When Ag3PSe4 [Pmn21] is calculated with r²SCAN, the m*_DOS,e is 0.19 mₑ, the electron effective mass in the lightest direction is 0.17 mₑ, the effective electron mass mn* in the direction of largest mass is 0.23 mₑ, the CB to CB+1 separation ΔE at the CBM k-point is 0.87 eV, the hole density-of-states effective mass is 2.63 mₑ and the mh* along the lightest direction is 0.58 mₑ.